With r²SCAN ΔSCF, we obtain for a Zn atom (neighbours O at 1.92, 1.94 and 2.00 Å; H at 1.62 Å; nearest metal Ga at 2.98 Å; 1.62 Å from the defect) at interstitial H (charge -1; as H on metal; nearest metals Zn at 1.6 Å, In at 1.8 Å, Ga at 2.5 Å, Zn at 3.0 Å and In at 3.2 Å) in amorphous InGaZnO₄ generated with a cooling rate of 270 K/ps (remark: not checked against measurements; a learned potential made the glass; usually not the lowest form at this charge; without the cell's charged background, about 0.2 eV higher per unit of positive charge) a Zn 2p core-level binding energy shift relative to the Zn average in the defect-free film of 0.07 eV.